Calculated properties

According to r²SCAN with a full core hole, the mean spectrum of 8 random O atoms in a-GaZnO (Ga:Zn = 2:1) (defect-free, quenched sample 5, 1 eV broadening, energy scale calibrated to ZnO's measured peak) (remark: not checked against measurements; a learned potential made the glass) has an O K-edge σ_abs at peak 1 of 2 of 1.11 Mb and a cross section at the 2nd of 2 maxima in the O K-edge NEXAFS of 0.99 Mb.
At the LAK with a full core hole on r²SCAN geometries level, an O atom (neighbours Zn at 1.96 Å (which has 4 O), Zn at 2.14 Å (4 O), In at 2.14 Å (6 O), In at 2.21 Å (3 O); 2.95 Å from the defect) at an O vacancy (charge 0; the missing O was bonded to 2 In and 1 Zn; nearest metals In at 1.6 Å, In at 1.9 Å, Zn at 3.4 Å, Zn at 3.4 Å and Zn at 3.5 Å) in low-density a-InGaZnO₄ (ρ = 5.53 g/cm³) (1 eV broadening, energy scale calibrated to ZnO's measured peak) (remark: not checked against measurements; a learned potential made the glass) shows an O K-edge XANES peak cross-section (only peak) of 1.05 Mb.